First-principles data

## a-HfO2 with an OH site density of 6.7 sites/nm², (cyclopentadienyl)tris(dimethylamido)zirconium adsorbed on a full inhibitor layer of butanethiol (bound by BuSH + OH* → C4H9S* + H2O; 3.3 per nm²), in-plane cell area 1.19 nm², pressure of the gas 10 Pa
transition-state theory on HSE06-D3(BJ)//r2SCAN+rVV10 results
remark: not checked against measurements; one patch of a glass that a learned potential made; with estimated vibrations
log10(θ) at adsorption-desorption equilibrium for the intact molecule, 250 °C, reactions ignored: -8.0

## clean TiN(100), (ethylcyclopentadienyl)(pyrrolyl)ruthenium adsorbed on a full inhibitor layer of butanethiol (bound by BuSH → C4H9S* + ½ H2; 5.6 per nm²), in-plane cell area 1.78 nm², pressure of the gas 10 Pa
transition-state theory on r2SCAN+rVV10 results
remark: not checked against measurements; its electronic state is in doubt; the reference layer relaxed to a lower form; with estimated vibrations
log10(θ) at adsorption-desorption equilibrium for the intact molecule, 250 °C, reactions ignored: -10.6

## clean Cu(111) surface, tetraisopropoxohafnium adsorbed on a full inhibitor layer of acetic acid (bound by AcOH → C2H3O2* + ½ H2; 6.7 per nm²), less one molecule per cell,, in-plane cell area 1.48 nm², pressure of the gas 10 Pa
transition-state theory on rev-vdW-DF2//r2SCAN+rVV10 results
remark: not checked against measurements; with estimated vibrations
log10(θ) at adsorption-desorption equilibrium for the intact molecule, 250 °C, reactions ignored: -10.0

## amorphous SiO2 with 4.1 OH per nm², MoCl5 adsorbed on a full inhibitor layer of phenol (bound by phenol + OH* → C6H5O* + H2O; 4.1 per nm²), 1.45 nm² cell, gas at 10 Pa
transition-state theory on r2SCAN+rVV10 results
remark: not checked against measurements; one patch of a glass that a learned potential made; the slab has a lower form; with estimated vibrations
log10(θ) at adsorption-desorption equilibrium for the intact molecule, 400 °C, reactions ignored: -8.4

## clean W(110) surface, bis(acetylacetonato)dioxomolybdenum adsorbed on a full inhibitor layer of bis(dimethylamino)dimethylsilane (bound by SiMe2(NMe2)2 → SiC4H12N* + C2H6N*; 1.3 per nm²), less one molecule per cell,, in-plane cell area 1.48 nm², pressure of the gas 10 Pa
transition-state theory on rev-vdW-DF2//r2SCAN+rVV10 results
remark: not checked against measurements; with estimated vibrations
log10(θ) at adsorption-desorption equilibrium for the intact molecule, 250 °C, reactions ignored: 0.0